Computed values

| Compound | Space group | Theory | Remark | Calculated band gap [eV] | lab value |
|---|---|---|---|---|---|
| Sr3GeO | Pnma | HSE06 hybrid DFT | - | 0.7 | - |
| cubic K3Sb | Fm-3m | r2SCAN+rVV10 | - | 1.4 | band gap = 1.4 eV (cubic, p-type) |
| NdRuCl | P-3m1 | HSE06 hybrid DFT | 4f levels left out | 0.0 | - |
| ZrSe2S | P2_1/m | HSE06 hybrid DFT | - | 1.3 | - |
| Ga4GeS4 | Pa-3 | HSE06 hybrid DFT | - | 2.9 | - |
| CsCl-type MnRh | - | r2SCAN meta-GGA | - | 0.0 | - |
| rock salt ScSb | Fm-3m | HSE06 with spin-orbit coupling | - | 0.0 | - |
| Li4P2O7 | P-1 | HSE06 hybrid DFT | - | 7.7 | - |
| Li2BaSe2 | P-3m1 | r2SCAN meta-GGA | - | 3.0 | - |
| Sr3Y4O9 | R3 | HSE06 hybrid DFT | - | 5.0 | - |
| Ba2Sr2Bi2O | I4/mmm | HSE06 hybrid DFT | - | 1.0 | - |
| Y2MnSe4 | Fd-3m | HSE06 hybrid DFT | - | 2.1 | - |
| Cd2Si2As3P | C2 | HSE06 hybrid DFT | - | 1.7 | - |
| GdAgTe2 | P-42_1m | HSE06 hybrid DFT | - | 1.6 | - |
| In2TeS4 | I-4 | HSE06 hybrid DFT | - | 0.5 | - |
| tellurobismuthite (Bi2Te3) | - | HSE06 hybrid DFT | - | 0.9 | band gap = 0.15 eV (tellurobismuthite) |
| chalcopyrite BeSnAs2 | - | HSE06 hybrid DFT | - | 1.3 | - |
| Y2CuS | Cmcm | HSE06 hybrid DFT | - | 0.0 | - |
| PrMnRhSi2 | I-4m2 | r2SCAN meta-GGA | 4f levels left out | 0.0 | - |
| stannite-type Cu2MnSnS4 | - | r2SCAN+U | - | 1.0 | band gap = 1.59 eV (stannite, direct) |
| Fe8O9 | P-1 | r2SCAN+U | - | 1.3 | - |
| La2Ni | Pnma | r2SCAN meta-GGA | - | 0.0 | - |
| MgGa2S4 | I-4 | HSE06 hybrid DFT | - | 4.0 | - |
| cubic antiperovskite Ba3AsN | - | r2SCAN meta-GGA | - | 0.2 | - |
| As2Cl | C2/m | r2SCAN+rVV10 | - | 0.6 | - |
| ZnAsP | I212121 | r2SCANh | - | 1.4 | - |
| NdCBr | C2/m | HSE06 hybrid DFT | 4f levels left out | 0.0 | - |
| La4BiTe3 | I4/mmm | r2SCAN meta-GGA | - | 0.0 | - |
| Hf15SiO32 | P1 | HSE06 hybrid DFT | - | 5.8 | - |
| kesterite Cu2BeSnSe4 | - | DD-r2SCANH with spin-orbit coupling | - | 1.0 | - |
| Sc6OsO12 | R-3 | r2SCAN meta-GGA | - | 0.2 | - |
| ZrMn2 | P6_3/mmc | r2SCAN meta-GGA | - | 0.0 | - |